First-principles data

rhombohedral Cl2 Cs1 Na1 O8 in R-3m, #166 by r2SCAN => m_h* (ab plane) 10 mₑ, hole effective mass along c 15 mₑ
C14H16N14Zn in C2/m by r²SCAN+rVV10 => m* of holes at 8° from the c-axis 5.3 mₑ, m* of holes at 8° from the normal to (100) 10 mₑ, b-axis hole effective mass 28 mₑ